1. Pb4S3Se [R-3m, rhombohedral], biaxially strained by -1.5% in the (0001) plane: DFT-PBEsol elastic strain energy 3.028 meV atom⁻¹, average in-plane stress (tensile positive) -1.240 GPa
2. Pt2Si [I4/mmm, tetragonal], biaxially strained by +0.8% in the (110) plane: PET-MAD-S 1.6 (machine-learned potential) (remark: doubtful) elastic strain energy 1.497 meV atom⁻¹, average in-plane stress (tensile positive) 1.798 GPa
3. Cd4S2SeTe [R3m, rhombohedral], biaxially strained by +1% in the (0001) plane: Stillinger-Weber (force field) elastic strain energy 1.873 meV atom⁻¹, average in-plane stress (tensile positive) 1.053 GPa
4. RuNi3Si8 [Cmmm, orthorhombic], biaxially strained by -1% in the (001) plane: MACE-MPA-0 (machine-learned potential) elastic strain energy 1.572 meV atom⁻¹, average in-plane stress (tensile positive) -1.867 GPa
5. Hf5ZrCN5 [Cm], -0.8% uniaxial strain along [001]: PET-OMat-S (machine-learned potential) elastic strain energy 0.807 meV atom⁻¹, tension-positive uniaxial stress -2.725 GPa
6. Ga2PAs [P3m1, trigonal], +4.5% biaxial strain in (0001), no Poisson relaxation: PET-MAD-S 1.6 (machine-learned potential) elastic strain energy 43.40 meV atom⁻¹, average in-plane stress (tensile positive) 6.556 GPa
7. cooperite (PtS), biaxially strained by -3% in the (100) plane: rev-vdW-DF2 elastic strain energy 33.91 meV atom⁻¹, average in-plane stress (tensile positive) -10.04 GPa
8. SnSi5C6 [P3m1], -0.8% biaxial strain in the (0001) plane: DFT-PBEsol elastic strain energy 2.392 meV atom⁻¹, average in-plane stress (tensile positive) -4.267 GPa
9. GaBP2 [P3m1], +2% biaxial strain in the (0001) plane, other dimensions held: PW91 elastic strain energy 9.398 meV atom⁻¹, average in-plane stress (tensile positive) 4.498 GPa
10. WMoTe4 [C2/m, monoclinic], -0.8% [001] uniaxial strain: rev-vdW-DF2 elastic strain energy 0.656 meV atom⁻¹, tension-positive uniaxial stress -0.994 GPa
11. TaNbC [P3m1, trigonal], +3% [0001] uniaxial strain: PET-OMAD-S (machine-learned potential) elastic strain energy 10.93 meV atom⁻¹, tension-positive uniaxial stress 8.424 GPa
12. ScPb2SbO6 [Fm-3m, cubic], -1.5% biaxial strain in (111), no Poisson relaxation: DFT-PBE (remark: doubtful: the cells may differ in a second way, such as a distortion that only some of them made, so their differences needn't come from the stated change) elastic strain energy 6.915 meV atom⁻¹, average in-plane stress (tensile positive) -5.535 GPa
13. Ti2N2O [Cmc21], -1.5% uniaxial strain along [100]: vdW-DF elastic strain energy 1.202 meV atom⁻¹, tension-positive uniaxial stress -1.480 GPa
14. NaLaZr2O6 [Pmma, orthorhombic], biaxially strained by +3.6% in the (010) plane: DFT-PBE elastic strain energy 30.94 meV atom⁻¹, average in-plane stress (tensile positive) 9.536 GPa
15. PbSnSSe [Pmm2, orthorhombic], shear strain of +3.6% between the [100] and [010] directions: DFT (LDA) (remark: doubtful) elastic strain energy 1.652 meV atom⁻¹, σ_shear 0.614 GPa
16. ZrTiN2 [R-3m, rhombohedral], -2.4% [11-20] uniaxial strain: PET-OMAD-S (machine-learned potential) elastic strain energy 5.730 meV atom⁻¹, tension-positive uniaxial stress -7.468 GPa
17. Cu3Ge [P-6m2, hexagonal], biaxially strained by +0.75% in the (0001) plane: PET-OMat-S (machine-learned potential) elastic strain energy 0.867 meV atom⁻¹, average in-plane stress (tensile positive) 1.390 GPa
18. Cs2RbF3 [I4/mmm, tetragonal], biaxially strained by +2.4% in the (110) plane: DFT-PBE elastic strain energy 3.757 meV atom⁻¹, average in-plane stress (tensile positive) 0.860 GPa
19. Ti2W5 [Fmmm, orthorhombic], +1.5% [001] uniaxial strain: EAM (force field) elastic strain energy 3.463 meV atom⁻¹, tension-positive uniaxial stress 4.522 GPa
20. Cd2AsCl [R3m, rhombohedral], biaxially strained by +0.8% in the (0001) plane: DFT-PBEsol elastic strain energy 0.933 meV atom⁻¹, average in-plane stress (tensile positive) 0.753 GPa
21. Ba2LaCu3O7 [Pmmm], +1% biaxial strain in the (001) plane: PET-MAD-S 1.6 (machine-learned potential) elastic strain energy 2.231 meV atom⁻¹, average in-plane stress (tensile positive) 2.585 GPa
22. BaCaSi4 [C222_1, orthorhombic], biaxially strained by +1.5% in the (010) plane: SevenNet-0 (machine-learned potential) elastic strain energy 2.347 meV atom⁻¹, average in-plane stress (tensile positive) 1.046 GPa
23. Al3InP4 [P-43m, cubic], biaxially strained by -0.5% in the (001) plane: GFN1-xTB (tight binding) elastic strain energy 0.320 meV atom⁻¹, average in-plane stress (tensile positive) -0.458 GPa
24. HgZnS2 [R3m, rhombohedral], +3% biaxial strain in (0001), no Poisson relaxation: DFT-PBE elastic strain energy 14.99 meV atom⁻¹, average in-plane stress (tensile positive) 3.342 GPa
25. InGa3Se3S [P3m1, trigonal], biaxially strained by +1% in the (0001) plane: PET-OMAD-S+D3(BJ) (machine-learned potential) elastic strain energy 1.572 meV atom⁻¹, average in-plane stress (tensile positive) 1.083 GPa
26. Ti3SnSe8, nanosheet, both in-plane lattice constants changed by +2%: GFN1-xTB (tight binding) elastic strain energy 4.073 meV atom⁻¹, mean in-plane stress (σxx + σyy)/2 (negative in compression) 0.904 N/m
27. Mg2Zn3O5 [Imm2, orthorhombic], +3% biaxial strain in (010), no Poisson relaxation: rigid-ion Morse (force field) elastic strain energy 19.30 meV atom⁻¹, average in-plane stress (tensile positive) 8.145 GPa
28. BaPb3 [R-3m, rhombohedral], shear strain of +1.5% between the [0001] and [11-20] directions: PET-MAD-S 1.6 (machine-learned potential) elastic strain energy 0.357 meV atom⁻¹, σ_shear 0.218 GPa
29. B2 WMo, -1.5% [111] uniaxial strain: EAM (force field) elastic strain energy 4.086 meV atom⁻¹, tension-positive uniaxial stress -5.591 GPa
30. SiGe5N8 [Pm, monoclinic], biaxially strained by +1.2% in the (001) plane: CHGNet 0.3.0 (machine-learned potential) elastic strain energy 2.323 meV atom⁻¹, average in-plane stress (tensile positive) 2.495 GPa
31. GaAl2AsSb2 [P3m1, trigonal], biaxially strained by +2% in the (11-20) plane: DFT-PBE elastic strain energy 7.230 meV atom⁻¹, average in-plane stress (tensile positive) 2.087 GPa
32. Sr3ZrTi2O9 [Cmmm, orthorhombic], biaxially strained by -2.25% in the (001) plane: DFT (LDA) elastic strain energy 18.23 meV atom⁻¹, average in-plane stress (tensile positive) -10.78 GPa